First-principles data

formula & space group & system & theory & result \\
\hline
hafnium oxide HfO₂ & Pca2₁ & (Sc_Hf + Si_Hf) complex & PBE0 & binding energy of the complex for (Sc_Hf–Si_Hf)⁰ from Sc_Hf⁻ + Si_Hf⁺ (isolated defects minus complex) 0.38 eV; binding energy of the complex for (Sc_Hf–Si_Hf)⁻ from Sc_Hf⁻ + Si_Hf⁰ (isolated defects minus complex) 0.17 eV; binding energy of the complex for (Sc_Hf–Si_Hf)²⁻ from Sc_Hf⁻ + Si_Hf⁻ (isolated defects minus complex) 0.10 eV; binding energy of the complex for (Sc_Hf–Si_Hf)³⁻ from Sc_Hf⁻ + Si_Hf²⁻ (isolated defects minus complex) -0.10 eV \\
low quartz (SiO₂) & - & (Al_Si + V_O) complex & r²SCAN & binding energy of the complex for (Al_Si–V_O)⁺ from Al_Si⁻ + V_O²⁺ (isolated defects minus complex) 2.88 eV; binding energy of the complex for (Al_Si–V_O)⁻ from Al_Si⁻ + V_O⁰ (isolated defects minus complex) 0.06 eV \\